1. gaseous Cr(C6H6)(CO)3, name: (benzene)tricarbonylchromium: ωB97M-V//ωB97X-D3(BJ) (remark: the ion is at best metastable) C 2p character of the excess-electron orbital in the relaxed anion 75 %, Cr 3d character of the excess-electron orbital in the relaxed anion 16 %, proportion of the added electron's orbital lying outside the occupied shells of the free atoms at the optimized anion geometry 5 %, rms radius of the anion orbital holding the extra electron after geometry relaxation 2.0 Å